Calculated properties

formula & space group & theory & result & observed \\
\hline
Sb2Se3 & P21/c, no. 14 & r²SCAN+rVV10 & density 5.57 g/cm3; energy relative to competing phases 25 meV/atom; energy of cohesion 3.00 eV/atom & Sb2Se3 (Pnma): cohesive energy = 2.82 eV per atom (heats of formation); Sb2Se3 (orthorhombic, Pnma): density = 5.81 g/cm³ \\
Mn2Rh & Cmcm & r2SCAN meta-GGA & density 8.45 g/cm3; energy relative to competing phases -29 meV/atom; energy of cohesion 4.36 eV/atom; total density of states (TDOS) at EF 0.45 per eV per atom & - \\
ZnTa2O6 & P42/mnm, no. 136 & r²SCAN+rVV10 & density 8.49 g/cm3; energy relative to competing phases 9 meV/atom; energy of cohesion 6.77 eV/atom & - \\
Ac3InS6 & Cmc21, no. 36 & r²SCAN+rVV10 & density 5.63 g/cm3; energy relative to competing phases 16 meV/atom; energy of cohesion 5.36 eV/atom & - \\
SrZrSi2O7 & P21/c, no. 14 & r²SCAN+rVV10 & density 3.95 g/cm3; energy relative to competing phases 16 meV/atom; energy of cohesion 6.80 eV/atom & - \\
ordered Mg0.2Zn0.8Te & I-4, no. 82 & r2SCAN meta-GGA & density 5.19 g/cm3; energy relative to competing phases 10 meV/atom; energy of cohesion 2.55 eV/atom & - \\
Sr4NiZn3 & Pmm2, no. 25 & r2SCAN meta-GGA & density 4.20 g/cm3; energy relative to competing phases 32 meV/atom; energy of cohesion 2.17 eV/atom; total density of states (TDOS) at EF 0.66 per eV per atom & - \\
AlGe3C3N & Pm & r2SCAN meta-GGA & density 5.24 g/cm3; energy relative to competing phases 412 meV/atom; energy of cohesion 5.35 eV/atom & - \\
MnInAlS4 & R3m & r²SCAN+rVV10 & density 3.52 g/cm3; energy relative to competing phases 71 meV/atom; energy of cohesion 4.17 eV/atom & - \\
Zr2CuSb3 & P21/m, no. 11 & r²SCAN+rVV10 & density 7.60 g/cm3; energy relative to competing phases 76 meV/atom; energy of cohesion 4.62 eV/atom; total density of states (TDOS) at EF 0.36 per eV per atom & - \\
Ca3Al2O6 & R-3, no. 148 & r2SCAN meta-GGA & density 2.97 g/cm3; energy relative to competing phases 74 meV/atom; energy of cohesion 5.99 eV/atom & Ca3Al2O6 (cubic, Pa-3): density = 3.04 g/cm³ (298 K) \\
GaSnSb & I4mm, no. 107 & r²SCAN+rVV10 & density 6.93 g/cm3; energy relative to competing phases 337 meV/atom; energy of cohesion 2.90 eV/atom; total density of states (TDOS) at EF 0.44 per eV per atom & - \\
Ta7Fe6 & R-3m, no. 166 & r²SCAN+rVV10 & density 13.95 g/cm3; energy relative to competing phases -5 meV/atom; energy of cohesion 6.82 eV/atom; total density of states (TDOS) at EF 0.74 per eV per atom & - \\
211 MAX phase Nb2AlC & - & r2SCAN meta-GGA & density 6.41 g/cm3; energy relative to competing phases 1 meV/atom; energy of cohesion 6.61 eV/atom; total density of states (TDOS) at EF 0.39 per eV per atom & density = 6.44 g/cm³ (ceramic) \\
TlYS2 & R-3m, no. 166 & r²SCAN+rVV10 & density 5.76 g/cm3; energy relative to competing phases -38 meV/atom; energy of cohesion 4.95 eV/atom & - \\
scheelite-type YVO4 & - & r²SCAN+rVV10 & density 4.83 g/cm3; energy relative to competing phases 8 meV/atom; energy of cohesion 6.77 eV/atom & YVO4 (I41/amd): density = 4.22 g/cm³ (298 K) \\